DFT results

[HSE] rutile GeO2, Ag substitutional on Ge (Ag_Ge), charge 0, spin 1/2, about D2h symmetry, nucleus: O with 2 Ge at 1.86 to 1.90 Å and 1 Ag at 1.97 Å, 1.97 Å from the atom with the most spin, mean of 4 alike: ¹⁷O hyperfine coupling (Axx + Ayy + Azz)/3 = -18.8 MHz, ¹⁷O anisotropic hfi parameter (A∥ − a)/2 = -7.27 MHz, ¹⁷O NQCC = 10.3 MHz, quadrupolar asymmetry parameter ηQ = 0.43, Voronoi spin population of the atom = 0.038 electrons, net s-electron spin within the atom's projector augmented-wave sphere = 0.003 electrons